{"compound": "am-InGaZnO4", "system": "Ga atom (neighbours O at 1.86, 1.90 and 1.90 Å; H at 1.54 Å; nearest metal Ga at 3.16 Å; 1.54 Å from the defect) at an O vacancy holding one H (charge -1; as H on metal; the missing O was bonded to 1 In and 2 Ga; nearest metals Ga at 1.5 Å, Zn at 1.6 Å, Zn at 2.3 Å, Ga at 2.5 Å and Ga at 3.0 Å)", "method": "LAK on r2SCAN geometries", "remark": "such values missed their lab check; a learned potential made the glass; metals trap two of the electrons, and in HSE06 such forms are almost never as stable as charge +1", "quadrupole coupling C_Q of ⁷¹Ga [MHz]": -27.1, "field-gradient asymmetry η": 0.35}